First-principles data

amorphous InGaZnO4, O atom (bonded to 3 In and 1 Zn; 2.61 Å from the defect) at an O vacancy holding two H (charge 0; as two H on metals; the missing O was bonded to 2 In, 1 Ga and 1 Zn; nearest metals Ga at 2.1 Å, In at 2.2 Å, Zn at 2.3 Å, In at 2.5 Å and Zn at 3.2 Å) by HSE06 on r²SCAN geometries (remark: such values missed their lab check; a learned potential made the glass; the sign means little, as η is near 1) → quadrupole coupling C_Q of ¹⁷O 1.40 MHz